Simulation summary

AuNi8 [#139] by mBEEF => formation enthalpy 0.03 eV/atom
sodium gallate, (010)-oriented slab, approximately 7 Å thick, with Ag on the outermost Na sites by HISS => electron affinity 4.08 eV
GaSr3O [#221], Va_Ga^0, calculated in a cell of 40 atoms by PBEsol => electronic density of states near the Fermi level (within about 0.4 eV) 0.588 states/eV per atom
ordered Sn0.2Ge0.8Se0.6Te0.4 [#8] by PBEsol => theoretical largest spacing between adjacent energy levels near the Fermi level 0.311 eV, theoretical energy gap between occupied and unoccupied states 0.311 eV
ordered Hg0.4Zn0.6S0.8Se0.2 [#119] by PET-OMat-S (machine-learned potential) => lowest zone-center optical phonon frequency (negative if imaginary) 28.69 1/cm
(100) BiAu2Y2 surface [#127], t_film = 11.8 Å by r2SCAN+D3(BJ) => theoretical electronic band gap 0.00 eV
ordered AlP0.875As0.125 [#6] by r2SCAN => unit cell dimension a 6.739 angstrom, b lattice parameter 3.891 angstrom, c 12.91 angstrom
SnIr2LaSb [#129] by PBEsol => lowest zone-center optical phonon frequency (negative if imaginary) 42.94 1/cm